{"compound": "tungsten titanium oxide W2TiO6", "space_group": "No. 187", "method": "MS1", "N(E) within ~0.2 eV of EF [states/eV per atom]": 0.204}
{"compound": "zirconium titanium tungsten carbide ZrTi2WC4", "space_group": "No. 12", "method": "SOGGA11", "N(E) within ~0.2 eV of EF [states/eV per atom]": 0.314}
{"compound": "In6Rh2Pt intermetallic", "space_group": "No. 164", "system": "constrained to the Mg6Rh2Pt lattice", "method": "SOGGA11", "N(E) within ~0.2 eV of EF [states/eV per atom]": 0.380}
{"compound": "WPd2Se6", "space_group": "C2/m", "method": "r2SCAN+SOC", "N(E) within ~0.2 eV of EF [states/eV per atom]": 0.629}
{"compound": "Pd4NiCuSn2 intermetallic", "space_group": "No. 47", "system": "+1.5% shear deformation between [010] and [001]", "method": "DFT (PBEsol)", "N(E) within ~0.2 eV of EF [states/eV per atom]": 0.390, "elastic strain energy [meV per atom]": 0.810, "τ [GPa]": 1.161}
{"compound": "La2Au6In intermetallic", "space_group": "No. 225", "method": "r2SCAN meta-GGA", "remark": "doubtful", "N(E) within ~0.2 eV of EF [states/eV per atom]": 0.526}
{"compound": "Rh2Al2Sn intermetallic", "space_group": "No. 164", "system": "constrained to the Rh2In2Sn lattice", "method": "rev-vdW-DF2", "N(E) within ~0.2 eV of EF [states/eV per atom]": 0.510}
{"compound": "WRh3 intermetallic", "space_group": "No. 194", "method": "HSEsol", "N(E) within ~0.2 eV of EF [states/eV per atom]": 0.547}
{"compound": "Pt3PdCo4", "space_group": "P4mm", "system": "spins ferromagnetic", "method": "DFT-LDA", "N(E) within ~0.2 eV of EF [states/eV per atom]": 1.014, "spin polarization near the Fermi level [%]": -46.88, "max. atomic spin moment ms [μB]": 1.819}
{"compound": "La2GaAl2Sn intermetallic", "space_group": "No. 187", "method": "r2SCAN meta-GGA", "N(E) within ~0.2 eV of EF [states/eV per atom]": 0.391}
{"compound": "Ag3InSnBi intermetallic", "space_group": "No. 146", "system": "+4.5% shear deformation between [0001] and [1-100]", "method": "r2SCAN meta-GGA", "N(E) within ~0.2 eV of EF [states/eV per atom]": 0.343}
{"compound": "Mo2Ag3Co3 intermetallic", "space_group": "No. 38", "system": "[010] axis strained uniaxially by +3%", "method": "DFT (PBEsol)", "N(E) within ~0.2 eV of EF [states/eV per atom]": 1.104, "spin polarization near the Fermi level [%]": -0.45, "max. atomic spin moment ms [μB]": 0.664, "elastic strain energy [meV per atom]": 5.662, "σ (uniaxial, tension positive) [GPa]": 3.650}
{"compound": "strontium gold arsenide SrAuAs", "space_group": "No. 187", "method": "HSE06 hybrid DFT", "N(E) within ~0.2 eV of EF [states/eV per atom]": 0.145}
{"compound": "TiNiAl6", "space_group": "C2/m", "system": "at 5 GPa", "method": "DFT (PBEsol)", "N(E) within ~0.2 eV of EF [states/eV per atom]": 0.418}
{"compound": "RuCoAg2Al6 intermetallic", "space_group": "No. 156", "system": "(10-10) biaxial strain, ε = -3.6%", "method": "r2SCAN meta-GGA", "N(E) within ~0.2 eV of EF [states/eV per atom]": 0.339, "elastic strain energy [meV per atom]": 33.89, "average in-plane stress (tensile positive) [GPa]": -9.815}
{"compound": "yttrium copper oxide Y2CuO4", "space_group": "No. 139", "method": "DFT (PBEsol)", "N(E) within ~0.2 eV of EF [states/eV per atom]": 0.097, "G_Hill [GPa]": 65.19, "E_VRH [GPa]": 172.1, "C11 [GPa]": 311.2, "C12 [GPa]": 180.7, "C13 [GPa]": 57.99}
{"compound": "AlWTiHf2N5", "space_group": "Imm2", "system": "on the lattice of CrWTiHf2N5", "method": "r2SCAN meta-GGA", "N(E) within ~0.2 eV of EF [states/eV per atom]": 0.385}
{"compound": "tungsten mononitride", "space_group": "No. 62", "method": "HSE06 hybrid DFT", "N(E) within ~0.2 eV of EF [states/eV per atom]": 0.250}
{"compound": "CaBe2Ge2-type YIr2Si2", "system": "[001] axis strained uniaxially by -1.2%", "method": "revTPSS", "N(E) within ~0.2 eV of EF [states/eV per atom]": 0.487}
{"compound": "Pd2Ga", "space_group": "I4/mcm", "method": "HSE06 hybrid DFT", "N(E) within ~0.2 eV of EF [states/eV per atom]": 0.301}
{"compound": "Ni7Li3", "space_group": "C2/m", "method": "r2SCAN meta-GGA", "N(E) within ~0.2 eV of EF [states/eV per atom]": 0.724, "spin polarization near the Fermi level [%]": -61.63, "max. atomic spin moment ms [μB]": 0.681}
{"compound": "ordered Hf0.5Zr0.5Mn2", "space_group": "No. 216", "system": "noncoplanar tetrahedral spin state", "method": "DFT (PBEsol)", "N(E) within ~0.2 eV of EF [states/eV per atom]": 1.726, "max. atomic spin moment ms [μB]": 0.093, "energy relative to the ferromagnetically initialized state [meV per Mn atom]": 23.27}
{"compound": "IrNi7 intermetallic", "space_group": "No. 225", "system": "[001] axis strained uniaxially by +3%", "method": "DFT-LDA", "N(E) within ~0.2 eV of EF [states/eV per atom]": 1.896, "spin polarization near the Fermi level [%]": -41.84, "max. atomic spin moment ms [μB]": 0.724}
{"compound": "vanadium digermanide", "space_group": "No. 180", "system": "(11-20) biaxial strain, ε = +2.4%", "method": "DFT (PBEsol)", "N(E) within ~0.2 eV of EF [states/eV per atom]": 0.675, "elastic strain energy [meV per atom]": 17.41, "average in-plane stress (tensile positive) [GPa]": 7.737}
{"compound": "uranium copper phosphide UCuP2", "space_group": "No. 139", "system": "(001) biaxial strain, ε = +4.5%", "method": "v2-sregTM", "N(E) within ~0.2 eV of EF [states/eV per atom]": 1.144, "spin polarization near the Fermi level [%]": 70.04, "max. atomic spin moment ms [μB]": 1.602}
{"compound": "Hf5Cd4Al", "space_group": "P4/mmm", "method": "AM05", "N(E) within ~0.2 eV of EF [states/eV per atom]": 0.908}
{"compound": "Pd2Sn3 intermetallic", "space_group": "No. 194", "system": "(10-10) biaxial strain, ε = -1.5%", "method": "BLYP", "N(E) within ~0.2 eV of EF [states/eV per atom]": 0.343}
{"compound": "MgPd2Ag intermetallic", "space_group": "No. 123", "method": "r2SCAN meta-GGA", "N(E) within ~0.2 eV of EF [states/eV per atom]": 0.246, "mean Fermi speed [10⁵ m/s]": 8.171, "G_Hill [GPa]": 42.83, "E_VRH [GPa]": 115.2, "C11 [GPa]": 177.2, "C12 [GPa]": 76.17}
{"compound": "zinc manganese chromium oxide ZnMn2CrO6", "space_group": "No. 146", "system": "(0001) biaxial strain, ε = +1.5%", "method": "vdW-DF-cx", "remark": "doubtful: the average over energy may be far from the value at the Fermi level itself, and can even change the other way", "N(E) within ~0.2 eV of EF [states/eV per atom]": 0.253, "spin polarization near the Fermi level [%]": 97.71}
{"compound": "LiSc4Ru2 intermetallic", "space_group": "No. 166", "method": "DFT-LDA", "N(E) within ~0.2 eV of EF [states/eV per atom]": 0.641}
{"compound": "Lu4FeZn3", "space_group": "P4/mmm", "method": "r2SCAN meta-GGA", "N(E) within ~0.2 eV of EF [states/eV per atom]": 0.610, "G_Hill [GPa]": 46.26, "E_VRH [GPa]": 116.6, "C11 [GPa]": 133.0, "C12 [GPa]": 47.60, "C13 [GPa]": 63.31}
{"compound": "delafossite SmCuO2", "method": "PBEsol+SOC", "N(E) within ~0.2 eV of EF [states/eV per atom]": 1.376, "max. atomic spin moment ms [μB]": 5.009, "maximum absolute local orbital moment [μB]": 1.800}